Computed values

Compound & System & Theory & Shortest Ti-Si distance from the solute [Å] & Shortest Ti-Mo distance from the solute [Å] & Bader charge of the Ti solute [e] & Hirshfeld magnetic moment of the Ti solute [μB] & Voronoi volume of the Ti solute [Å³] \\
\hline
Mo-site Ti at the symmetric tilt grain boundary with (112) boundary plane and [1-10] tilt axis in C11b MoSi$_{2}$ & most stable site, one solute atom per 0.82 nm² & r²SCAN & 2.57 & 3.39 & 1.31 & 0.00 & 15.6 \\